Simulation summary

formula; space group; system; functional; remark; result; measured
PtCoNiSi6; Imm2, No. 44; -; DFT (PBEsol); -; E_f -0.53 eV per atom; -
InMnVF6; P-31c, No. 163; -; PBEsol+U; doubtful: it includes the strain energy of another functional's geometry; relative energy vs. P312 ordering -0.497 meV atom⁻¹; -
Ba2SnPbO6; P4/mmm, No. 123; -; r2SCAN meta-GGA; -; "lattice parameter a 4.210 Å; length of lattice vector c 8.433 Å; mass density 7.740 g/cm3; average nearest-neighbour interatomic distance 2.252 Å"; -
GeTiO3; P4mm, No. 99; external pressure of 16 GPa; HSE06+BSE; -; RI at 589 nm (incl. excitons) 2.717; -
Co2CuSn; Fm-3m; -; r²SCAN+rVV10; -; E_f 0.19 eV per atom; -
Mn4Pd4Pt5; I4/m, No. 87; -; DFT (PBEsol); -; "electronic density of states near the Fermi level (within about 0.4 eV) 0.908 states/eV per atom; spin polarisation in the vicinity of the Fermi level 32.57 %; highest spin moment of any atom 3.685 μB"; -
Al2B5N4P3; Imm2, No. 44; -; PET-OMAD-S (machine-learned potential); -; bulk modulus K 194 GPa; -
BaIr2Ga5; Immm, No. 71; -; HSE06 hybrid DFT; -; computed bandgap energy 0.00 eV; -
AgSb2F12; P-1; +1.6% biaxial strain in the (001) plane; r²SCAN+D3(BJ); -; "energy relative to the unstrained structure 0.651 meV atom⁻¹; mean in-plane stress (negative in compression) 0.520 GPa"; -
Ti3FeO6; Cmc2_1, No. 36; -; DFT (PBEsol); -; E_f -2.64 eV per atom; -
Pd3Au; Cmmm, No. 65; -; DFT (PBEsol); -; "electronic density of states near the Fermi level (within about 0.2 eV) 1.490 states/eV per atom; mean Fermi speed 2.754 10⁵ m/s; GH 48.81 GPa; VRH Young's modulus 135.2 GPa; Poisson's ratio (Voigt–Reuss–Hill average) 0.385; longitudinal wave speed cL in a polycrystal 4.299 km s⁻¹"; -
BeCdO2; I-42d, No. 122; -; HSE06 hybrid DFT; -; "C33 149.3 GPa; C44 97.47 GPa; Poisson's ratio (Voigt–Reuss–Hill average) 0.318; longitudinal wave speed cL in a polycrystal 6.233 km s⁻¹; vt (polycrystal) 3.220 km s⁻¹; Debye temperature ΘD from the average sound velocity 491.3 K"; -
Ti2Pt3; Cmcm, No. 63; at the lattice parameters of Ti2Ni3; r2SCAN meta-GGA; -; electronic density of states near the Fermi level (within about 0.2 eV) 0.582 states/eV per atom; -
Sn3PbO8; Pm, No. 6; biaxially strained by +2% in the (001) plane; MACE-MPA-0 (machine-learned potential); -; volume 12.8 Å³/atom; -
cyclohexasulfur (S); -; external pressure of 1 GPa; DD-r²SCANH; -; computed bandgap energy 3.62 eV; S (native sulfur, Fddd) at ambient pressure: band gap = 2.6 eV (approximate)
Y9In3O2; P-3m1; -; MACE-MPA-0 (machine-learned potential); -; lowest zone-center optical phonon frequency (negative if imaginary) 58.37 cm^-1; -
Cs2SiAsP; Ima2, No. 46; -; HSE06 hybrid DFT; -; electron effective mass m* 0.52 m_0; -
Rh3Ga; Fm-3m, No. 225; -; LDA (VWN); -; "electronic density of states near the Fermi level (within about 0.2 eV) 2.171 states/eV per atom; mean Fermi speed 1.516 10⁵ m/s; highest spin moment of any atom 0.000 μB"; -
LiHfCoGe; F-43m; -; HSE06 hybrid DFT; -; lowest zone-center optical phonon frequency (negative if imaginary) 189.7 cm^-1; -
Ca2LiIn3Al4; P-4m2; -; DFT (PBEsol); doubtful; electronic density of states near the Fermi level (within about 0.2 eV) 0.231 states/eV per atom; -
HfZrCoSi2; I-4m2, No. 119; -; BEEF-vdW; -; E_f -0.46 eV per atom; -
Ba2ZnP2; Cmc2_1, No. 36; -; r2SCAN meta-GGA; -; volume 30.1 Å³/atom; -
PdTa2Ge2; C2/m; on the lattice of NiTa2Ge2; DFT (PBEsol); -; electronic density of states near the Fermi level (within about 0.2 eV) 0.280 states/eV per atom; -
HfZr2Pt4Ge4; Immm, No. 71; external pressure of 6 GPa; r2SCAN meta-GGA; -; "lattice parameter a 4.046 Å; lattice parameter b 6.824 Å; length of lattice vector c 13.25 Å; mass density 13.00 g/cm3; average nearest-neighbour interatomic distance 2.552 Å; minimum first-shell distance around Zr 2.902 Å"; -
La2NiVO6; R-3, No. 148; external pressure of 1.5 GPa; r2SCAN meta-GGA; doubtful: the run may have ended in a false, metastable or unconverged electronic or spin state; "electronic density of states near the Fermi level (within about 0.2 eV) 0.469 states/eV per atom; spin polarisation in the vicinity of the Fermi level -100 %"; -
RhPbS; P21/c; -; DFT-LDA; -; E_f -0.51 eV per atom; -
Rb2MoOCl5; I4mm; -; DFT (PBEsol); -; "directional harmonic mean hole mass ⟨1/mh*⟩⁻¹ 2.144 m_0; highest spin moment of any atom 0.807 μB"; -
Na4BaAs2; R-3m; +2% biaxial strain in the (10-10) plane; HSE12; -; computed bandgap energy 1.28 eV; -
CTe2; P42/mnm; at 1.5 GPa; AK13; -; computed bandgap energy 0.88 eV; -
ordered AlP0.375Sb0.625; P3m1, No. 156; -; HSE06 hybrid DFT; -; computed minimum direct energy gap 0.687 eV; -
Pb2LaBiO6; C2/m; -; r2SCAN meta-GGA; -; E_f -1.79 eV per atom; -
ZrNi7; P-6m2, No. 187; -; PBEsol+SOC; -; total magnetic moment per atom 0.14 μB per atom; -